{"compound": "InGaZnO₄ (amorphous, low density, 5.24 g/cm³)", "system": "O atom (neighbours Ga at 1.89 Å (which has 4 O), Ga at 2.00 Å (3 O), In at 2.16 Å (5 O); 2.86 Å from the defect) at an O vacancy (charge 0; the missing O was bonded to 1 Ga and 2 Zn; nearest metals Ga at 1.4 Å, Zn at 1.6 Å, Zn at 2.4 Å, Zn at 3.2 Å and In at 3.5 Å)", "method": "DFT (r2SCAN)", "remark": "such values missed their lab check; a learned potential made the glass; the sign means little, as η is near 1", "¹⁷O quadrupolar coupling constant C_Q [MHz]": 6.16, "quadrupolar asymmetry parameter η_Q": 0.90}
{"compound": "a-In-Zn-O (cation ratio In:Zn = 1:3)", "system": "O atom (bonded to 5 Zn; to 4 Zn without the defect; 3.82 Å from the defect) at an O vacancy (charge +2; the missing O was bonded to 4 Zn; nearest metals Zn at 2.4 Å, Zn at 2.5 Å, Zn at 2.5 Å, Zn at 2.6 Å and Zn at 2.8 Å)", "method": "DFT (r2SCAN)", "remark": "such values missed their lab check; a learned potential made the glass", "¹⁷O quadrupolar coupling constant C_Q [MHz]": 2.14, "quadrupolar asymmetry parameter η_Q": 0.23}
{"compound": "amorphous oxide with a metal composition of In:Ga:Zn = 1:3:2", "system": "O atom (bonded to 3 Ga; 2.64 Å from the defect) at interstitial H (charge +1; as a hydroxyl; nearest metals Ga at 2.3 Å, Zn at 2.4 Å, Zn at 2.7 Å, Zn at 2.7 Å and Ga at 3.2 Å)", "method": "HSE06 on r2SCAN geometries", "remark": "such values missed their lab check; a learned potential made the glass", "¹⁷O quadrupolar coupling constant C_Q [MHz]": 6.07}
{"compound": "amorphous oxide with a metal composition of In:Ga:Zn = 2:1:1", "system": "O atom (bonded to 4 In; 2.91 Å from the defect) at an O vacancy holding one H (charge -1; as H on metal; the missing O was bonded to 3 In and 1 Zn; nearest metals Zn at 1.8 Å, In at 2.2 Å, In at 2.7 Å, In at 2.8 Å and In at 3.4 Å)", "method": "HSE06 on r2SCAN geometries", "remark": "such values missed their lab check; a learned potential made the glass; it may ionize in a larger cell; metals trap two of the electrons, and in HSE06 such forms are almost never as stable as charge +1", "¹⁷O quadrupolar coupling constant C_Q [MHz]": 2.61}
{"compound": "a-In-Zn-O (cation ratio In:Zn = 1:1)", "system": "O atom (bonded to 2 In and 2 Zn; 2.62 Å from the defect) at an O vacancy (charge +2; the missing O was bonded to 2 In and 2 Zn; nearest metals Zn at 2.3 Å, In at 2.5 Å, In at 2.7 Å, Zn at 3.1 Å and Zn at 3.2 Å)", "method": "LAK on r2SCAN geometries", "remark": "such values missed their lab check; a learned potential made the glass", "¹⁷O quadrupolar coupling constant C_Q [MHz]": 2.93}
{"compound": "a-In-Ga-O (cation ratio In:Ga = 3:1)", "system": "O atom (bonded to 4 In at 2.15 to 2.24 Å), non-defective cell, melt-quench realization 4", "method": "DFT (r2SCAN)", "remark": "such values missed their lab check; a learned potential made the glass", "¹⁷O quadrupolar coupling constant C_Q [MHz]": 1.86, "quadrupolar asymmetry parameter η_Q": 0.23}